{"formula": "Tl2PdF3Br", "sg": "Amm2", "xc": "DFT-PBEsol", "remark": "without LO-TO splitting", "highest zone-center phonon frequency [cm⁻¹]": 502}
{"formula": "tetragonal RbMg₄Sb₃", "sg": "P4/mmm", "xc": "r2SCAN+D4", "mean electron effective mass [electron masses]": 0.37}
{"formula": "monoclinic Au₂HgSiS₃Se", "sg": "Cm", "xc": "DFT-PBEsol", "remark": "doubtful: the gap is so narrow that the bands may be inverted", "mean electron effective mass [electron masses]": 0.29}
{"formula": "monoclinic Sc₄SSe₅", "sg": "C2/m", "xc": "DFT (LDA)", "calculated band gap [eV]": 0.00}